Simulation summary

compound & symmetry & case & method & partial charge from Bader analysis [e] & minimum Rh-Al distance [Å] \\
\hline
RhAl & Pm$\bar{3}$m & (111) slab, slab thickness 15.5 Å, stepped cleavage surface, lateral cell dimensions 4.21 × 7.29 Å, Rh at depth 1.55 Å from the uppermost atom & DFT-r2SCAN & -1.93 & 2.49 \\